First-principles data

crystal  symmetry  theory  computed smallest direct gap [eV]
Ca1 Mg2 S3  P$\bar{3}$m1  RS-DDH  4.726
Cd3BiClI2  Pm  r2SCAN meta-GGA  0.449